Computed values

Within rVV10, C2H6Hg2O6S2 (C2/c) (at 6 GPa) is found to have an average volume per atom of 10.5 Å3/atom.
Within r²SCAN+D3(BJ), TiAs2O6F2 (P-3m1) (on the lattice of TiP2O6F2) (remark: doubtful) is found to have a hole effective mass mh* harmonically averaged over directions of 1.752 mₑ.
Within PET-OMat-S (machine-learned potential), UAl2 (Fd-3m) (+1.6% uniaxial strain along [001]) is found to have an average volume per atom of 19.4 Å3/atom.
hexagonal NbAu2 (P6/mmm) (-3% biaxial strain in the (11-20) plane) was studied in rev-vdW-DF2, where its theoretical VBM–CBM gap equals 0.00 eV.
rhombohedral BeHg3S2Se2 (R3m) was studied in PET-OMAD-S (machine-learned potential), where its frequency of the lowest Γ-point optical mode (negative values denote imaginary frequencies) equals 14.22 1/cm.
Mg3MoN4 (Pmn21) (+1.5% biaxial strain in the (010) plane) was studied in PBEsol, where its average volume per atom equals 12.9 Å3/atom.
Within HSE06, tetragonal LaPb2TaO6 (I4/m) is found to have a theoretical VBM–CBM gap of 2.56 eV.
Within LDA, orthorhombic Au2Ag6Sb (Immm) (remark: doubtful: it includes the strain energy of another functional's geometry) is found to have a ΔEf of 0.04 eV atom⁻¹.
cubic TaTiW2 (Fm-3m) was studied in PET-MAD-S 1.6 (machine-learned potential), where its ΔEf equals -0.06 eV atom⁻¹.
Within rev-vdW-DF2, rhombohedral Pb2Se3 (R-3c) (-1% biaxial strain in the (0001) plane) is found to have a near-Fermi-level density of states (DOS, window half-width ≈ 0.2 eV) of 0.944 states/eV per atom, an elastic strain energy of 0.908 meV per atom and an average of the two in-plane principal stresses (tension taken as positive) of -0.402 GPa.
Within HISS, monoclinic Fe2Cr3O12 (P21/c) (remark: not the ground state) is found to have an average volume per atom of 14.6 Å3/atom.
Within SevenNet-0 (machine-learned potential), tetragonal LiCdPS4 (I-4) is found to have an average volume per atom of 24.1 Å3/atom.
Within r²SCAN+D3(BJ), trigonal ordered HfS0.2Se1.8 (P3m1) is found to have a C13 of 7.93 GPa, a C33 of 36.41 GPa, a C44 of 10.60 GPa and a Poisson's ratio (Hill) of 0.213.
Within r²SCAN, monoclinic Li7Al3 (C2/m) (remark: doubtful) is found to have a near-Fermi-level density of states (DOS, window half-width ≈ 0.2 eV) of 0.256 states/eV per atom.
orthorhombic VSnO4 (Pmc21) was studied in r²SCAN-L, where its total magnetic moment per atom equals 0.17 μB per atom.
Within HSE06, orthorhombic La2YBiO4Te2 (Amm2) (-2% uniaxial strain along [010]) is found to have a theoretical VBM–CBM gap of 1.71 eV.
Within HISS+SOC, tetragonal Hf3GeO8 (I-42m) is found to have a theoretical VBM–CBM gap of 7.27 eV.
Within MS0, hexagonal Hg3S2Se (P63mc) (+3% biaxial strain in the (0001) plane) is found to have a theoretical VBM–CBM gap of 0.00 eV.
Within PBEsol+DMFT, tetragonal CaCuO2 (P4/mmm) is found to have a maximum dynamically screened moment of a d shell in the paramagnetic state of 0.233 μB, a max. instantaneous d moment of 0.792 μB and a mass enhancement factor of 2.057.
Within HSE06, MgSiO3 post-perovskite (Cmcm) (-3% biaxial strain in the (001) plane) is found to have a theoretical VBM–CBM gap of 7.70 eV. As measured, unstrained MgSiO3 (enstatite, Pbca) has a band gap of 8.8 eV (300 K, normal-incidence specular reflectance).
monoclinic CCl3F3Si (C2/m) (+0.8% uniaxial strain along [100]) was studied in r²SCAN+D3(BJ)-ATM (remark: doubtful), where its hole effective mass mh* harmonically averaged over directions equals 2.784 mₑ.
monoclinic Ag3HfF7 (Cm) (-1.2% uniaxial strain along [100]) was studied in mBJ, where its theoretical direct gap Eg,dir equals 3.792 eV.
tetragonal MoCo2Ti (I4/mmm) (at 10 GPa) was studied in r²SCAN, where its lattice parameter a equals 3.743 Å, its cell parameter along the c axis equals 6.971 Å, its crystal density equals 8.898 g/cm^3, its average nearest-neighbour interatomic distance equals 2.557 Å and its minimum distance from Mo to any other atom equals 2.557 Å.
Within r²SCAN+rVV10, orthorhombic ordered Mo0.75W0.25Te2 (Imm2) (-2.4% uniaxial strain along [100]) is found to have a hole effective mass mh* harmonically averaged over directions of 0.650 mₑ and a σ (uniaxial, tension positive) of -3.234 GPa.